Computed values

With GGA-PBE, we obtain for orthorhombic HfTiN [Cmmm] a longest N–X distance (X = first-shell neighbor) of 2.226 angstrom.
Calculations on orthorhombic GaB<sub>2</sub>N<sub>3</sub> [Imm2] (biaxial ε<sub>∥</sub> = +1.6%, (001) plane) with GGA-PBEsol yield a longest N–X distance (X = first-shell neighbor) of 1.648 angstrom and a strain along the (001) plane normal of -1.080 %.
Calculations on orthorhombic W<sub>2</sub>VCrN<sub>4</sub> [Pmm2] (uniaxial strain ∥ [100]: -1%) with GGA-PBE yield a longest N–X distance (X = first-shell neighbor) of 2.158 angstrom and a mean transverse strain ε<sub>trans</sub> of 0.236 %.
With LDA, we obtain for orthorhombic magnesium germanium nitride (biaxial ε<sub>∥</sub> = +1%, (100) plane) a longest N–X distance (X = first-shell neighbor) of 2.100 angstrom and a strain along the (100) plane normal of -0.750 %.
With GGA-PBEsol, we obtain for monoclinic CrTiCN [Cm] (biaxial ε<sub>∥</sub> = -0.75%, (001) plane) a longest N–X distance (X = first-shell neighbor) of 2.095 angstrom and a strain along the (001) plane normal of 0.439 %.
With GGA-PBEsol, we obtain for HfZr3TiN5 [Cm] (-1.2% uniaxial strain along [001]) a longest N–X distance (X = first-shell neighbor) of 2.324 angstrom and a mean transverse strain ε<sub>trans</sub> of 0.365 %.
With GGA-PBEsol, we obtain for monoclinic InGaAlN<sub>3</sub> [Cc] (biaxial ε<sub>∥</sub> = -1.2%, (100) plane) a longest N–X distance (X = first-shell neighbor) of 2.159 angstrom and a strain along the (100) plane normal of 0.937 %.
With GGA-PBE, we obtain for orthorhombic Nb<sub>2</sub>CN [Pmm2] a longest N–X distance (X = first-shell neighbor) of 2.268 angstrom.
With GGA-PBEsol, we obtain for monoclinic Mg<sub>2</sub>SnGeN<sub>4</sub> [Pc] (biaxial ε<sub>∥</sub> = -1%, (001) plane) a longest N–X distance (X = first-shell neighbor) of 2.115 angstrom and a strain along the (001) plane normal of 0.897 %.
With r²SCAN, we obtain for monoclinic In<sub>3</sub>AlB<sub>2</sub>N<sub>6</sub> [Cm] (under 2.5 GPa pressure) a longest N–X distance (X = first-shell neighbor) of 1.870 angstrom and a ΔV/V of -1.459 %.
Calculations on TiTa2Nb2N5 [C2/m] (-0.5% biaxial strain in the (001) plane) with GGA-PBE yield a longest N–X distance (X = first-shell neighbor) of 2.306 angstrom and a strain along the (001) plane normal of 0.375 %.
Calculations on orthorhombic Ga<sub>3</sub>AlN<sub>4</sub> [Pmc2<sub>1</sub>] (uniaxial strain ∥ [100]: +3%) with GGA-PBE yield a longest N–X distance (X = first-shell neighbor) of 1.992 angstrom and a mean transverse strain ε<sub>trans</sub> of -0.710 %.
With GGA-PBE, we obtain for orthorhombic Zr<sub>4</sub>CN<sub>3</sub> [Cmmm] (biaxial ε<sub>∥</sub> = +1.5%, (001) plane) a longest N–X distance (X = first-shell neighbor) of 2.375 angstrom and a strain along the (001) plane normal of -0.911 %.
With GGA-PBE, we obtain for orthorhombic TaNbCN [Pmm2] (uniaxial strain ∥ [010]: -1%) a longest N–X distance (X = first-shell neighbor) of 2.263 angstrom and a mean transverse strain ε<sub>trans</sub> of 0.160 %.
With r²SCAN, we obtain for orthorhombic ZrNb<sub>5</sub>N<sub>6</sub> [Cmmm] (under 9 GPa pressure) a longest N–X distance (X = first-shell neighbor) of 2.302 angstrom and a ΔV/V of -2.781 %.